formula	case	method	remark	Ga 2p core-level binding energy shift relative to the Ga average in the defect-free film [eV]
amorphous oxide of Ga and Zn in the atomic ratio 5:1	Ga atom (with a share of the trapped electrons; neighbours O at 1.89, 1.93 and 1.96 Å; H at 2.13 Å; nearest metal Ga at 2.51 Å; 1.59 Å from the defect) at an O vacancy holding one H (charge -1; as H on metal; the missing O was bonded to 3 Ga; nearest metals Ga at 1.6 Å, Ga at 2.1 Å, Ga at 2.2 Å, Zn at 3.2 Å and Ga at 3.6 Å)	HSE06 ΔSCF on r2SCAN geometries	not checked against measurements; a learned potential made the glass; metals trap two of the electrons; without the cell's charged background, about 0.2 eV higher per unit of positive charge	-0.26